Computed values

N2H4 adsorbed on Rh(111) precovered with 1.9 (MeCp) per nm² (1.57 nm² cell) was studied in rev-vdW-DF2, where its shortest bond from adsorbate N to surface Rh equals 2.12 Å, its N-H bond length within the adsorbate equals 1.03 Å and its N-N bond length within the adsorbate equals 1.46 Å.